With hybrid DFT (HSE06), we obtain for FrRbK2Cl4 (P2/m) a calculated minimum direct energy gap of 5.954 eV and a 50th-percentile optical transition energy of 11.87 eV.

With hybrid DFT (HSE06), we obtain for Hg2Pb4SeTe5 (P3m1) a volume of 41.6 Å³/atom.

With DFT (r2SCAN), we obtain for monoclinic barium bismuthate (C2/m) (+3% biaxial strain in (001), no Poisson relaxation) a total energy per atom referenced to zero strain of 21.68 meV/atom and a direction-averaged in-plane stress σip (positive for tension) of 6.868 GPa.

Calculations on silver(II) fluoride (AgF2) (Immm) ((010)-plane biaxial strain: +1.5%) with r²SCAN+D3(BJ) yield a density of states within about 0.2 eV of the Fermi energy of 0.500 states/eV per atom, an average band velocity magnitude at EF of 2.304 10⁵ m/s and a direction-averaged in-plane stress σip (positive for tension) of 1.954 GPa.